crystal; space group; theory; result
Ni2Cd3Ge; Fd-3m; r²SCAN; total magnetic moment per atom 0.00 Bohr magnetons per atom
NaYTe2; R-3m; HSE06; "calculated direct gap E_g^dir 2.97 eV; calculated E_g^SOC 1.54 eV"